Calculations on AuFe₂Sc₃ in P4/mmm, tetragonal with PBEsol yield a C44 of 44.34 GPa, a νH of 0.326, a longitudinal wave velocity of the polycrystalline aggregate of 4.971 km s⁻¹, a vt (polycrystal) of 2.527 km s⁻¹ and a θD from elastic constants of 335.8 K.

With HLE17, we obtain for Cs₃O₄Ta in Imm2, orthorhombic a theoretical Eg of 4.7 eV.

With r2SCAN, we obtain for Cd4MnPd5 in P4/mmm (spins alternating (110) planes) (remark: doubtful: it includes the strain energy of another functional's geometry) an energy relative to the FM-initialized state of -37.51 meV per Mn atom.

Calculations on La3V2O7 in I4/mmm with r2SCAN (remark: not the ground state) yield an E_f of -3.3 eV/atom.

With r2SCAN+D4, we obtain for C₆H₄N₂O₄ in P2₁/c, monoclinic (at 4.5 GPa) a CBM effective mass of 2.16 m0.

With HSEsol, we obtain for CoNiP in P4/nmm, tetragonal a theoretical Eg of 0.0 eV.

Calculations on Cu₂Ni₂Ru in Imm2, orthorhombic with SCAN+rVV10 yield a theoretical Eg of 0.0 eV.

Calculations on Ga₆GePd₈Sn in R3, rhombohedral with r2SCAN yield a mean atomic volume of 15 Å³/atom.

Calculations on GeRu₃Si₂Zr₃ in P6̄2m, hexagonal with r2SCAN yield a density ρ of 8.062 g/cm^3, a mean nearest-neighbour distance of 2.600 angstrom, a cell length a of 6.664 angstrom, a lattice constant c of 3.779 angstrom and an average Zr-site bond length (11 nearest neighbors) of 2.904 angstrom.

With PBEsol, we obtain for Li₂PdSe₂ in Cmc2₁, orthorhombic a density ρ of 5.143 g/cm^3, a mean nearest-neighbour distance of 2.537 angstrom, a cell length a of 3.670 angstrom, a cell length b of 9.237 angstrom, a lattice constant c of 10.60 angstrom and a mean radius of the first coordination shell around the lithium site of 2.829 angstrom.

Calculations on MnRh₅ in Cmmm, orthorhombic with LDA yield a density of states N(E) averaged over approximately EF ± 0.2 eV of 1.208 states/eV per atom, a spin polarisation near the Fermi level of 22.69 % and a largest atomic spin magnetic moment of 2.780 μ_B.

With r2SCAN, we obtain for Ba2CdBi2 in Cmc21 a density ρ of 6.636 g/cm^3, a mean nearest-neighbour distance of 3.224 angstrom, a cell length a of 5.026 angstrom, a cell length b of 18.74 angstrom, a lattice constant c of 8.554 angstrom and an average Cd-site bond length (4 nearest neighbors) of 3.077 angstrom.